At the LDA level, Bi$_2$In$_9$La$_3$Te$_{16}$Y$_6$ (space group P1) (middle dopant pair) (remark: doubtful: it includes the strain energy of another functional's geometry) shows an interaction energy of the pair (negative for attraction) of 0.241 eV. According to optB88-vdW, Al$_8$CoRh$_7$ (space group Cmmm) (middle dopant pair) (remark: doubtful: it includes the strain energy of another functional's geometry) has an interaction energy of the pair (negative for attraction) of -0.005 eV. According to LDA, Al$_7$GeTi$_4$ (space group C2) (middle dopant pair) (remark: doubtful: it includes the strain energy of another functional's geometry) has an interaction energy of the pair (negative for attraction) of 0.094 eV. At the OFR2 level, BiHf$_9$Si$_5$ (space group C2/m) (well-separated dopants) (remark: doubtful: it includes the strain energy of another functional's geometry) shows an interaction energy of the pair (negative for attraction) of -0.121 eV. According to PET-OMat-S (machine-learned potential), B$_{15}$Ga$_3$O$_2$P$_{16}$ (space group Cm) (dopants on nearby sites) (remark: doubtful: the cells may differ in a second way, such as a distortion that only some of them made, so their differences needn't come from the stated change) has an interaction energy of the pair (negative for attraction) of -1.865 eV. According to MS-B86bl, Ga3Al19In2Sb24 (space group P31m) (middle pair) (remark: doubtful: it includes the strain energy of another functional's geometry) has an interaction energy of the pair (negative for attraction) of -0.016 eV. At the GGA-PBEsol level, O$_5$STa$_2$Zn (space group P1) (middle dopant pair) (remark: doubtful: the reference from which the result counts may be unsound) shows an interaction energy of the pair (negative for attraction) of 0.122 eV. At the GGA-PBEsol level, Li$_8$Na$_7$PbS$_8$ (space group C2/m) (dopants on nearby sites) shows an interaction energy of the pair (negative for attraction) of -1.067 eV. According to r²SCAN-L, Al$_4$Au$_7$Hf$_4$Pt (space group Imm2) (dopants on nearby sites) (remark: doubtful: it includes the strain energy of another functional's geometry) has an interaction energy of the pair (negative for attraction) of 0.143 eV. According to r²SCAN, Al$_{10}$Au$_2$Mn (space group C2/m) (well-separated dopants) (remark: doubtful: the cells may be in different spin or electronic states, so their differences needn't come from the stated change) has an interaction energy of the pair (negative for attraction) of -0.305 eV. According to N12, Pt7SbS8 (space group P1) (middle pair) (remark: doubtful: it includes the strain energy of another functional's geometry) has an interaction energy of the pair (negative for attraction) of 0.653 eV. According to EAM (force field), PbTa$_7$W$_8$ (space group C2/m) (dopants on nearby sites) has an interaction energy of the pair (negative for attraction) of -1.547 eV. According to GGA-PBEsol, Zr8Zn7Cu (space group Cmmm) (middle pair) (remark: doubtful) has an interaction energy of the pair (negative for attraction) of 0.019 eV. According to r²SCAN, AlGa$_6$InSb$_8$ (space group Fmm2) (well-separated dopants) has an interaction energy of the pair (negative for attraction) of -0.001 eV. At the PET-OMAD-S (machine-learned potential) level, C$_4$P$_2$Sn$_2$Ti$_7$W (space group P3m1) (middle dopant pair) shows an interaction energy of the pair (negative for attraction) of 0.040 eV. At the r²SCAN level, Gd$_2$Nb$_2$O$_7$P (space group P1) (well-separated dopants) (remark: doubtful: it includes the strain energy of another functional's geometry) shows an interaction energy of the pair (negative for attraction) of -1.803 eV. According to EAM (force field), AlAu$_2$Fe$_7$Zr$_2$ (space group Cmm2) (dopants on nearby sites) has an interaction energy of the pair (negative for attraction) of 0.024 eV. At the HSE12s level, Cd$_5$RuTe$_6$ (space group P1) (dopants on nearby sites) (remark: doubtful: it includes the strain energy of another functional's geometry) shows an interaction energy of the pair (negative for attraction) of -0.262 eV. According to SCAN, Fe$_4$RuSi$_7$ (space group I4/mmm) (dopants on nearby sites) (remark: doubtful: it includes the strain energy of another functional's geometry) has an interaction energy of the pair (negative for attraction) of 0.104 eV. According to OFR2, Br$_2$Nb$_6$Pd$_3$S$_{16}$ (space group P1) (well-separated dopants) (remark: doubtful: it includes the strain energy of another functional's geometry) has an interaction energy of the pair (negative for attraction) of -0.192 eV. According to PET-MAD-S 1.6 (machine-learned potential), Mg2Zn4S5N (space group Pc) (far pair) has an interaction energy of the pair (negative for attraction) of 0.171 eV. According to GGA-PBEsol, B$_6$Nb$_7$S (space group P$\bar{1}$) (well-separated dopants) (remark: doubtful) has an interaction energy of the pair (negative for attraction) of 0.161 eV. At the r²SCAN+D3(BJ)-ATM level, AsMg$_8$O$_2$S$_5$ (space group P1) (dopants on nearby sites) shows an interaction energy of the pair (negative for attraction) of -1.281 eV. At the WC level, Bi$_2$Ga$_{14}$Se$_7$Te$_{12}$ (space group P1) (middle dopant pair) (remark: doubtful: it includes the strain energy of another functional's geometry) shows an interaction energy of the pair (negative for attraction) of -0.006 eV.